Calculated properties

An O atom (bonded to 1 In and 2 Zn at 1.88 to 2.07 Å) in amorphous-phase InGaZnO₄ (quenched structure 5, no defects) was studied in LAK on r2SCAN geometries (remark: such values missed their lab check; a learned potential made the glass), where its nuclear quadrupole coupling constant C_Q of ¹⁷O equals 2.50 MHz.